Computed values

Formula	Symmetry	Method	Result	measured
triclinic C7H12Li2O11S	P-1	r²SCAN+rVV10	average volume of lithium atoms by Bader partitioning 3.0 Å3; average volume of hydrogen atoms by Bader partitioning 2.5 Å3; average volume of carbon atoms by Bader partitioning 8.7 Å3; average volume of oxygen atoms by Bader partitioning 16.7 Å3; average volume of sulfur atoms by Bader partitioning 5.1 Å3	-
CoSF	P2/m	r²SCAN shifted to the HSE06 gap	theoretical onset energy in excess of the band gap Eg 0.16 eV; direct optical absorption onset E_onset at 10 μm⁻¹ 2.71 eV; α at 589 nm (direct transitions only) 0.00 per μm; ideal solar conversion efficiency of a 0.5 micron thick PV cell without phonon-assisted absorption 12.8 %	-
hexagonal Y4SeS3	P63/mmc	r2SCAN meta-GGA	interband part of Im ε(ω) at a photon energy of 3 eV 1.7; interband part of Im ε(ω) at a photon energy of 5 eV 3.7	-
hexagonal CrMoP	P-62m	r2SCAN meta-GGA	elastic modulus c11 323 GPa; elastic modulus c12 105 GPa; elastic modulus c13 191 GPa; elastic modulus c33 250 GPa; elastic modulus c44 126 GPa	-
Cr3Ga4	C2/m	r2SCAN meta-GGA	rigidity modulus 57.9 GPa; Young modulus 138 GPa; Poisson ratio 0.19; density 6.66 g/cm3; bulk modulus of elasticity 74.7 GPa; universal elastic anisotropy (AU) 0.16	density = 7.01 g/cm³ (Fe3Ga4 type, monoclinic, direct density measurement)
rhombohedral Ba9As4S15	R3m	r²SCAN+rVV10 shifted to the HSE06 gap	long-wavelength refractive index 2.24; high-frequency dielectric constant ε∞ 5.04; n at 589 nm 2.37; optical birefringence (λ → ∞) 0.083; birefringence at a wavelength of 589 nm 0.077; Vd 11	-
trigonal Al2YbSi2O8	P-3c1	r2SCAN meta-GGA	occupation n_3p per Si atom 0.9; DOS-weighted average of E − EF over occupied Si 3p states -9.53 eV; occupation n_2p per O atom 5.0; DOS-weighted average of E − EF over occupied O 2p states -7.85 eV	-
BiB3S6	P1	r2SCAN meta-GGA	formation energy relative to the convex hull 92 meV per atom; atomization energy per atom 4.25 eV/atom; density 4.11 g/cm3; formation energy per atom including spin-orbit coupling -0.366 eV/atom	-
Y5CS4	I4/mmm	r2SCAN meta-GGA	Y 4d partial density of states at the Fermi level per eV per Y atom 0.53; C 2p partial density of states at the Fermi level per eV per C atom 0.10; S 3p partial density of states at the Fermi level per eV per S atom 0.062	-
rhombohedral SnAgTe2	R-3m	r²SCAN+rVV10	average volume of silver atoms by Bader partitioning 20.3 Å3; average volume of tin atoms by Bader partitioning 23.1 Å3; average volume of tellurium atoms by Bader partitioning 32.7 Å3	-
cubic MnCu3LiS4	P-43m	r2SCAN meta-GGA	average QTAIM charge of Li 0.89 e; average QTAIM charge of Cu 0.57 e; average QTAIM charge of Mn 1.14 e; average QTAIM charge of S -0.93 e	-
Ba2Zn2Ga3	C2/m	r2SCAN meta-GGA	unscreened Drude ħω_p 3.35 eV; minimum principal-axis bare plasma energy ħω_p,min 1.70 eV; lowest plasmon energy ħω_pl 10.30 eV; solar absorptance of an opaque sample 46 %; VLT (10 nm film) 30 %; hyperbolic bandwidth 0.00 eV	-
CdF2·H2O	Cmc21	r²SCAN + spin-orbit coupling	spin splitting of the valence band 1 meV; conduction-band spin splitting 0.00 meV	-
monoclinic SnLiKS2	C2/m	r²SCAN+rVV10	volume 25.7 A^3/atom	-
tetragonal ZrMg	P4/nmm	r2SCAN meta-GGA	absorption cross section per unit volume of a small sphere in water from 400 to 700 nm 12 μm²/μm³; absorption cross section per unit volume of a small sphere in water from 700 to 1350 nm 3.7 μm²/μm³	-
monoclinic GaFe2LaCa2O8	Pm	r²SCAN+U	VB1–VB2 splitting in the spin channel of the VBM 0.00 eV	-